DFT results

Mg2PtPd (space group Fm-3m), +1% uniaxial strain along [111] by DFT (PBE) -> electronic density of states near the Fermi level (within about 0.2 eV) 0.371 states/eV per atom, Fermi velocity averaged over the Fermi surface 7.634 10⁵ m/s, E(ε) − E(0) 0.864 meV atom⁻¹, σ (uniaxial, tension positive) 1.667 GPa
MoAl3 (space group I4/mmm), +1.6% uniaxial strain along [110] by DFT-LDA -> electronic density of states near the Fermi level (within about 0.2 eV) 0.802 states/eV per atom, Fermi velocity averaged over the Fermi surface 2.858 10⁵ m/s
trigonal NbMnAs2 (space group P-3m1, #164), +1% biaxial strain in the (0001) plane by PW91 -> electronic density of states near the Fermi level (within about 0.2 eV) 0.669 states/eV per atom, Fermi velocity averaged over the Fermi surface 2.989 10⁵ m/s, spin polarisation in the vicinity of the Fermi level -25.55 %, maximum site-projected spin moment 2.294 μ_B
tetragonal CdPbTe2 (space group P4/mmm, #123), at 1.5 GPa by r2SCAN meta-GGA -> electronic density of states near the Fermi level (within about 0.2 eV) 0.175 states/eV per atom, Fermi velocity averaged over the Fermi surface 5.493 10⁵ m/s
cubic HgY (space group Pm-3m, #221), on the lattice of CaHg by r2SCAN meta-GGA -> electronic density of states near the Fermi level (within about 0.2 eV) 0.742 states/eV per atom, Fermi velocity averaged over the Fermi surface 5.047 10⁵ m/s, Voigt–Reuss–Hill shear modulus 28.47 GPa, Hill-averaged Young's modulus 73.77 GPa, elastic stiffness c11 87.92 GPa, elastic stiffness c12 46.34 GPa
hexagonal SnMg7 (space group P-6m2, #187), on the lattice of Mg7Al by DFT (PBEsol) -> electronic density of states near the Fermi level (within about 0.2 eV) 0.449 states/eV per atom
trigonal VWSeTe3 (space group P3m1, #156), on the lattice of WMoSeTe3 by vdW-DF-cx (remark: doubtful) -> electronic density of states near the Fermi level (within about 0.2 eV) 0.285 states/eV per atom, spin polarisation in the vicinity of the Fermi level -42.12 %
cubic LaAg2Mg (space group Fm-3m, #225) by DFT-LDA -> electronic density of states near the Fermi level (within about 0.2 eV) 0.846 states/eV per atom, Fermi velocity averaged over the Fermi surface 4.299 10⁵ m/s
monoclinic Al5Ni (space group C2/m, #12) by r2SCAN meta-GGA -> electronic density of states near the Fermi level (within about 0.2 eV) 0.358 states/eV per atom
cubic PbGaV6 (space group Pm-3, #200) by DFT (PBEsol) -> electronic density of states near the Fermi level (within about 0.2 eV) 1.530 states/eV per atom, spin polarisation in the vicinity of the Fermi level -25.65 %, maximum site-projected spin moment 0.249 μ_B
HfZr2Ti2N5 (space group Immm), +0.5% biaxial strain in the (001) plane by DFT (PBEsol) -> electronic density of states near the Fermi level (within about 0.2 eV) 0.383 states/eV per atom, E(ε) − E(0) 0.944 meV atom⁻¹, average of the two in-plane principal stresses (tension taken as positive) 2.723 GPa
cubic NiVSi (space group F-43m, #216) by DFT-LDA -> electronic density of states near the Fermi level (within about 0.2 eV) 1.421 states/eV per atom, Fermi velocity averaged over the Fermi surface 1.499 10⁵ m/s, spin polarisation in the vicinity of the Fermi level 64.70 %, maximum site-projected spin moment 0.562 μ_B
ZnGeN2 (space group P-6m2), at 12 GPa by LDA (VWN) -> electronic density of states near the Fermi level (within about 0.2 eV) 0.286 states/eV per atom, Fermi velocity averaged over the Fermi surface 4.079 10⁵ m/s
HfNb2CN2 (space group Imm2), -2.4% uniaxial strain along [010] by DFT (PBEsol) -> electronic density of states near the Fermi level (within about 0.2 eV) 0.286 states/eV per atom, E(ε) − E(0) 14.56 meV atom⁻¹, σ (uniaxial, tension positive) -18.50 GPa
hexagonal SnSTe (space group P-6m2, #187), on the lattice of ReSTe by optB86b-vdW -> electronic density of states near the Fermi level (within about 0.2 eV) 0.433 states/eV per atom
monoclinic Sn4AgAu2Cu (space group P2/m, #10) by DFT (PBEsol) -> electronic density of states near the Fermi level (within about 0.2 eV) 0.332 states/eV per atom
rhombohedral Hf2Si3C5 (space group R3m, #160) by DFT-LDA -> electronic density of states near the Fermi level (within about 0.2 eV) 0.269 states/eV per atom
monoclinic CuNiTi2 (space group P2_1/m, #11) by rev-vdW-DF2 -> electronic density of states near the Fermi level (within about 0.2 eV) 0.651 states/eV per atom
trigonal SnWTe4 (space group P3m1, #156) by rVV10 -> electronic density of states near the Fermi level (within about 0.2 eV) 0.685 states/eV per atom
orthorhombic Al5Ta3 (space group Pmmm, #47) by DFT (PBEsol) -> electronic density of states near the Fermi level (within about 0.2 eV) 0.497 states/eV per atom
Li2CdSnGa2 (space group R3m) by DFT (PBEsol) -> electronic density of states near the Fermi level (within about 0.2 eV) 0.355 states/eV per atom
NiCu5Al2 (space group R-3m) by DFT-LDA -> electronic density of states near the Fermi level (within about 0.2 eV) 0.315 states/eV per atom
tetragonal HgCdSTe (space group P4/mmm, #123) by DFT (PBEsol) -> electronic density of states near the Fermi level (within about 0.2 eV) 0.306 states/eV per atom, Fermi velocity averaged over the Fermi surface 7.233 10⁵ m/s
orthorhombic PdPtGeSi (space group Pmn2_1, #31), +2% uniaxial strain along [001] by DFT (PBE) -> electronic density of states near the Fermi level (within about 0.2 eV) 0.258 states/eV per atom, E(ε) − E(0) 2.568 meV atom⁻¹, σ (uniaxial, tension positive) 2.548 GPa